DFT results

Formula; Symmetry; System; Theory; Density of states within about 0.4 eV of the Fermi level [states/eV per atom]
Ti10Ga6N; P-31m; -; r²SCAN+SOC; 0.840
Al4TaTi; I-4m2, tetragonal; -; HSE12s; 0.391
Cd6S5Se; P2/m, monoclinic; -; DFT (PBEsol); 0.208
ordered TiW0.5Mo0.5Te4; Pmm2, orthorhombic; neutral Li in an interstitial position (Li_i), 24-atom cell; optB88-vdW; 0.609